rutile titanium(IV) oxide, ion: O, by: vacancy, directions: 1
functional: HSE06 (on a learned potential's structures, which DFT didn't relax again where its forces were small, with any size correction from that potential's own relaxations, and in HSE06's lattice)
O vacancy migration barrier along the lowest-energy path (HSE06): 1.12 eV

Ac2FeGaO6 (space group R32), ion: O, by: vacancy, directions: 1
functional: a search for hops corrected in HSE06 (with a learned potential, which alone relaxed some or all structures)
remark: here with no correction for the supercell's size
O vacancy migration barrier along the lowest-energy path (HSE06): 0.38 eV

Hf2O3S (space group P4/nmm), ion: O, by: vacancy, directions: 1
functional: a search for hops corrected in HSE06 (with a learned potential, which alone relaxed some or all structures)
remark: here with no correction for the supercell's size
O vacancy migration barrier along the lowest-energy path (HSE06): 0.36 eV

Mg2ThO4 (space group P4/nmm), ion: O, by: vacancy, directions: 1
functional: a search for hops corrected in HSE06 (with a learned potential, which alone relaxed some or all structures)
remark: here with no correction for the supercell's size
O vacancy migration barrier along the lowest-energy path (HSE06): 0.97 eV